formula & symmetry & case & theory & remark & result \\
\hline
m-hafnium oxide & - & sulfur-lithium pair (S_O–Liᵢ), +1 charge state, on the oxygen site with 3 hafnium neighbors between 2.04 and 2.14 Å & DFT (r2SCAN) & - & Bader charge on a single Hf atom at 3.0 Å from the defect centre 2.55 e; Bader charge on a single O atom at 3.0 Å from the defect centre -1.35 e; average net Bader charge of 2 oxygen atoms at a distance of 3.1 Å from the defect centre -1.32 e; Bader charge on a single O atom at 3.2 Å from the defect centre -1.29 e; Bader charge on a single Hf atom at 3.3 Å from the defect centre 2.63 e; Bader charge on a single Hf atom at 3.6 Å from the defect centre 2.66 e \\
amorphous SiO₂ bearing 4.1 silicon-bound CH₃ groups per square nanometer & - & Hf atom (in C12H28HfO4; bonded to 4 O, and to O of the surface) of reacted Hf(OiPr)4 (split into C9H21HfO3 (on O) and C3H7O (on Si)), θ = 0.34 nm⁻² & r2SCAN on r2SCAN+rVV10 geometries & one small patch, and a learned potential made the glass; other products may be lower & Hf Bader charge (ground state) 2.59 e; Bader charge on Hf in the core-hole state, including the charge of the hole 2.73 e; gain in QTAIM electron population of the adsorbate due to the core hole (exaggerates the charge transfer) 0.20 \\
HfZrO₄ (HZO) & Pc & lanthanum-hydrogen pair (La_Hf–Hᵢ), polar orthorhombic phase, alternating Hf/Zr (001) layers, charge state 0 & DFT (r2SCAN) & - & Bader charge on a single Hf atom at 4.1 Å from the defect centre 2.65 e; Bader charge on a single O atom at 4.7 Å from the defect centre -1.34 e; Bader charge on a single O atom at 4.9 Å from the defect centre -1.33 e \\
HfSiO4 & I41/amd & Al on Si's site next to interstitial H, charge 0 & DFT (r2SCAN) & - & Bader charge on a single Hf atom at 2.7 Å from the defect centre 2.73 e; Bader charge on a single O atom at 2.9 Å from the defect centre -1.48 e; Bader charge on a single Si atom at 2.9 Å from the defect centre 3.18 e; Bader charge on a single Hf atom at 3.0 Å from the defect centre 2.72 e; Bader charge on a single O atom at 3.3 Å from the defect centre -1.49 e; Bader charge on a single O atom at 3.4 Å from the defect centre -1.49 e \\
Ru(0001) with a quarter monolayer of atomic oxygen adsorbed at hcp hollows in a (2×2) arrangement & - & Hf atom (bonded to 4 N, and to O of the surface) of intact adsorbed Hf(NEtMe)4, θ = 0.57 nm⁻² & r2SCAN on r2SCAN+rVV10 geometries & - & Hf Bader charge (ground state) 2.39 e; Bader charge on Hf in the core-hole state, including the charge of the hole 2.35 e; gain in QTAIM electron population of the adsorbate due to the core hole (exaggerates the charge transfer) 0.73 \\